Computed values

formula & system & method & shortest tantalum-iridium distance [angstrom] & q_Bader(Ta solute) [e] & grain boundary expansion relative to the clean boundary, measured along the boundary normal [angstrom] \\
\hline
Ta-decorated Σ9 (221)[11̄0] symmetric tilt grain boundary in fcc Ir & substituting for Ir, 2.25 solute atoms per nm² & r2SCAN meta-GGA & 2.66 & 1.80 & 0.02 \\